First-principles data

Compound  Space group  System  Method  V/N [Å^3/atom]
trigonal C8 Pb1 Si7  P3m1  -3% uniaxial strain along [0001]  MACE-MPA-0 (machine-learned potential)  11
orthorhombic ordered In$_{0.5}$Al$_{0.5}$N  Pmc2$_1$  +1.6% biaxial strain in the (001) plane  DFT-PBE  13